DFT results

Crystal	Case	Functional	Transition-state interatomic distance of the H–N bond made in the reaction [Å]	R(O-H) in the transition-state geometry, bond broken [Å]	R(Hf-N) in the transition-state geometry, shorter of the two bonds broken [Å]	TS bond length of the longer of the two Hf–N bonds that are cleaved [Å]	Lower bound on the imaginary mode frequency at the first-order saddle point [cm-1]
hydroxylated m-HfO2(-111) with 2.3 terminal and 2.3 bridging OH groups per nm²	reaction O-H* + O-Hf(NMe2)3* → (O)2Hf(NMe2)2* + HNMe2 (later ligand exchange; following O-H* + Hf(NMe2)4 → O-Hf(NMe2)3* + HNMe2; the grafted Hf is bonded to two O of the surface), 1.31 nm² surface cell	r²SCAN+rVV10	1.35	1.20	2.20	3.67	899